According to DFT (PBEsol), berlinite (AlPO4) (remark: doubtful) has a mh* (harmonic average over directions) of 3.784 mₑ. At the MS2 level, ordered Ga2.5Al0.5N2P [Cm, No. 8] (biaxially strained by -2% in the (001) plane) shows an E_strain of 9.655 meV atom⁻¹ and a mean in-plane normal stress in the tension-positive convention of -5.459 GPa. In experiments on BaTiO3 (Pm-3m), the band gap is 3.41 eV (thermal gap from high-temperature equilibrium conductivity (above 600 C), conductivity minimum vs PO2). At the GW (G0W0 from PBE) level, cubic BaTiO3 shows a calculated minimum direct band gap of 3.170 eV. According to DFT-LDA, an isolated sheet of GeBiSbS4 (biaxial strain ε∥ = +0.5%) (remark: doubtful) has a CBM depth below vacuum of 5.11 eV. At the DFT (PBE) level, Li2FeP2S6 [P312] (+1.5% biaxial strain in the (0001) plane) shows a highest spin magnetic moment among all atomic sites of 3.409 Bohr magnetons. At the DFT (PBEsol) level, ordered In0.5Al1.5O3 [Cm, No. 8] (biaxially strained by -1.6% in the (001) plane) shows an electron effective mass m* of 0.32 mₑ. At the DFT (PBE) level, an isolated sheet of W2MoTe2SSe3 (biaxial strain ε∥ = -1.5%) (remark: doubtful) shows a mh* (harmonic average over directions) of 0.564 mₑ. At the r2SCAN+D3(BJ) level, an isolated sheet of CaCdCl4 shows an ionisation energy of 8.42 eV. At the rigid-ion Morse (force field) level, ordered BaZr0.5Ti0.5O3 [P4/mmm, No. 123] (biaxially strained by -1% in the (110) plane) shows an average volume per atom of 13.6 Å³ per atom. At the PET-OMat-S (machine-learned potential) level, SnPbSeTe [Pmn21] (remark: doubtful: it includes the strain energy of another functional's geometry) shows a ΔHf of -0.38 eV per atom. At the DFT (PBEsol) level, CsTiICl2 [P4/mmm, No. 123] (-0.75% uniaxial strain parallel to [100]) shows an electronic density of states near the Fermi level (within about 0.2 eV) of 0.747 states/eV per atom, a spin polarization near the Fermi level of 100 %, a highest spin magnetic moment among all atomic sites of 1.555 Bohr magnetons, an E_strain of 0.119 meV atom⁻¹ and a uniaxial stress (tension positive) of -0.199 GPa. At the DFT (PBEsol) level, an isolated sheet of VOBrI shows a total magnetic moment per atom of 0.25 μB per atom.